Computed values

| Crystal | Symmetry | Case | Theory | Remark | Energy of substitution [eV] |
|---|---|---|---|---|---|
| MoRu₃Si₂ | P4/mmm | Pt_Ru defect (13-fold site), 1 in 12 | AM05 | doubtful: it includes the strain energy of another functional's geometry | -0.16 |
| AgCu₈Se₆ | R-3 | S_Se defect, 1 in 12 | r²SCAN | doubtful: the cells may differ in a second way, such as a distortion that only some of them made, so their differences needn't come from the stated change | -0.20 |
| ordered ZnS₀.₅Te₀.₅ | R3m | Sb_S defect (site 1 of 2), 1 in 8 | r²SCAN | - | 2.46 |
| ordered Ga₀.₅Al₀.₅As₀.₇₅Sb₀.₂₅ | Cmm2 | Ge_As defect (site 1 of 2), 1 in 12 | HSE | doubtful | 1.83 |